LaHICl (P63mc) | r²SCAN+rVV10 | highest phonon frequency ω$_{max}$: 1081 cm-1 | highest LO phonon frequency at Γ: 1081 cm-1 | mean vibrational frequency: 323 cm-1 | first-moment Debye temperature: 621 K | largest frequency gap in the phonon band structure: 500 cm-1 | vibrational energy at 0 K: 60.2 meV atom⁻¹
TaW$_{7}$ (Im$\bar{3}$m, no. 229) | DFT-r2SCAN | pressure coefficient of the highest-frequency mode: 1.4 cm-1/GPa | Grüneisen parameter γ$_{i}$ of the highest-wavenumber mode: 1.93 | minimum of −∂ln ω$_{i}$/∂ln V over modes with ω$_{i}$ ≥ 50 cm-1: 0.9 | incompressibility: 310 GPa